Calculated properties

At the PBEsol level, Sc2SiGe (Pm) shows a cell volume per atom of 18.1 A^3/atom.